{"formula": "La3CuAl2O9", "sg": "P-3m1", "xc": "r2SCAN shifted to the HSE06 gap", "refractive index in the long-wavelength limit": 2.22, "high-frequency dielectric constant ε_∞": 4.94, "index of refraction at 589 nm": 2.36, "optical birefringence (λ → ∞)": 0.055, "589 nm birefringence": 0.104, "photon energy at which the direct absorption coefficient reaches 1 μm⁻¹ [eV]": 2.75}